Computed values

- amorphous gallium-zinc oxide (5:1 Ga:Zn), Ga atom (neighbours O at 1.90, 1.92, 1.93, 1.95 and 2.00 Å; nearest metal Ga at 2.89 Å; 2.28 Å from the defect) at an O vacancy (charge +2; the missing O was bonded to 1 Ga and 2 Zn; nearest metals Ga at 2.3 Å, Zn at 2.9 Å, Ga at 2.9 Å, Zn at 2.9 Å and Ga at 3.3 Å): r2SCAN (remark: not checked against measurements; a learned potential made the glass; without the cell's charged background, about 0.2 eV higher per unit of positive charge; with the core hole its sign may differ) initial-state contribution to the Ga 1s binding energy shift from the average over Ga atoms in the defect-free film 0.42 eV, initial-state Ga 1s core-level shift (CLS) from the same atom's binding energy in the pristine structure 0.57 eV
- the aqueous cleavage of the Ge-Si bond of GeH3-SiH3 (a cluster model of SiGe) by F⁻, 3 further explicit waters, etchant at 1 mol/L, direct path with no adduct: r2SCAN-D4/SMD//B3LYP-D4 (remark: this method missed its lab check) Gibbs free energy of association of the separated reactants into the reactant complex at 25 °C 32.7 kJ mol⁻¹, Gibbs energy of the first intermediate relative to the separated reactants (with the bond broken and a new group on the center, 25 °C) 164.2 kJ/mol, Gibbs energy of the 2nd intermediate with respect to the infinitely separated reactants at 25 °C (bond ruptured, new group attached to the centre) 154.7 kJ mol⁻¹, TS3 free energy referenced to the free reactants (H transfer, 25 °C) 154.2 kJ mol⁻¹, Gibbs free energy change from the separated reactants to the product complex at 25 °C 46.6 kJ mol⁻¹
- amorphous InGaZnO4 quenched at 270 K/ps, In atom (neighbours O at 2.11, 2.15, 2.18, 2.29 and 2.55 Å; nearest metal In at 2.83 Å; 4.73 Å from the defect) with the most spin in its sphere at an O vacancy holding one H (charge 0; as H on metal; the missing O was bonded to 1 In, 1 Ga and 1 Zn; nearest metals Zn at 1.4 Å, Ga at 2.0 Å, In at 3.0 Å, In at 3.2 Å and Ga at 3.3 Å): r2SCAN (remark: not checked against measurements; a learned potential made the glass; it may ionize in a larger cell; this method's Ga and In couplings were 30 to 70% too small in two measured radicals; the isotropic part lacks core polarization; this form is never the stable one in HSE06) isotropic ¹¹⁵In HFCC 3117 MHz, principal ¹¹⁵In hyperfine coupling constant of least magnitude 3044 MHz, principal value of A(¹¹⁵In) with the second-largest magnitude 3049 MHz, principal hyperfine parameter A_ii of ¹¹⁵In (largest in magnitude) 3259 MHz
- amorphous In-Ga-Zn oxide (In:Ga:Zn = 1:4:1), O atom (bonded to 3 Ga; 3.47 Å from the defect) at an O vacancy holding one H (charge +1; as H on metal; the missing O was bonded to 1 In and 2 Ga; nearest metals Ga at 1.9 Å, In at 2.5 Å, Ga at 2.9 Å, Ga at 2.9 Å and Ga at 3.3 Å): r2SCAN (remark: such values missed their lab check; a learned potential made the glass) ¹⁷O quadrupolar coupling constant C_Q 4.97 MHz, asymmetry parameter of the nuclear quadrupole interaction 0.51
- gas-phase ion-pair formation e⁻ + c-C4H7F → C4H6F⁺ (SMILES F[C]1CCC1) + H⁻ + e⁻, parent molecule: fluorocyclobutane: CCSD(T)//ωB97X-D3(BJ) (remark: not checked against measurements) thermodynamic threshold (T = 0 K) 10.60 eV
- gaseous Ni(EtCp)F, name: (ethylcyclopentadienyl)fluoronickel: ωB97M-V//ωB97X-D3(BJ) (remark: spin-contaminated) energy change of the cation on relaxation from the neutral geometry -0.26 eV
- O-vacancy defect near the interface of an amorphous Al2O3 film on amorphous SiO2, site in the amorphous SiO2 film, 3.0 Å off interface 2, CN = 2 (Si): HSE06 (remark: one site in one model; a metastable level; this method missed its lab check; includes rebonding) vertical trap level E_T − E_V(a-Al2O3) for charge +1 → 0 5.66 eV, Franck-Condon shift in the final state of the +1 → 0 charge transition 3.50 eV, vertical trap level E_T − E_V(a-Al2O3) for charge 0 → +1 -0.17 eV, Franck-Condon shift in the final state of the 0 → +1 charge transition 2.33 eV, mass-weighted structural difference between the equilibrium geometries in charge states +1 and 0 15.7 amu^½ Å
- sublimation Ga2(C8H15N2)2(Me)4(s) → Ga2(C8H15N2)2(Me)4(g) (C8H15N2 has SMILES CC(C)(C)N=C1CCC[N-]1), hypothetical P21/c molecular crystal with 4 formula units in the primitive cell, packing taken from the Al analog: rev-vdW-DF2 (remark: this method missed its lab check on differences between like compounds; this functional's sublimation energies depend on the pseudopotentials) electronic energy change on sublimation (no vibrational terms) 142.0 kJ mol⁻¹, approximate solid-to-gas enthalpy change at 298 K (static energy change − 2RT) 137.1 kJ mol⁻¹, rigid-molecule static sublimation energy (in-crystal molecular geometry) 148.8 kJ mol⁻¹, intramolecular energy change on going from the crystal conformation to the relaxed gas-phase conformation -6.8 kJ mol⁻¹